DFT results

When O3TaTl in R3m, rhombohedral is calculated with DFT-r2SCAN, the volume is 13.4 Å³ per atom.
We ran r²SCAN with spin-orbit coupling on KIn3S4 in I422 and found that its VB-edge spin splitting Δ_v from r2SCAN is 3 meV, its Rashba parameter at the VBM (r2SCAN) is 0.04 eV Å, its conduction-band-edge spin splitting calculated with r²SCAN is 45 meV and its valley splitting at the valence band maximum (r2SCAN) is 0.000 meV.